{"formula": "hydroxylated α-Al2O3(1-102), with 4.1 terminal OH and 4.1 bridging OH per nm²", "case": "recoil ejection of Al(OH) from the surface, kick along the outward normal to the group Al(OH) as a whole, which has 5 Al-O bonds to the surface and whose Al lies 2.26 Å below the highest atom, 1.22 nm² cell at 0 K, one trajectory after a recoil of 20.88 eV", "xc": "r2SCAN molecular dynamics", "Δz(Al(OH), t = 5.63 fs) [angstrom]": 0.53, "Δz(Al(OH), t = 11.48 fs) [angstrom]": 1.05, "Δz(Al(OH), t = 17.89 fs) [angstrom]": 1.57, "Δz(Al(OH), t = 25.24 fs) [angstrom]": 2.08, "Δz(Al(OH), t = 32.32 fs) [angstrom]": 2.50, "Δz(Al(OH), t = 42.82 fs) [angstrom]": 3.04}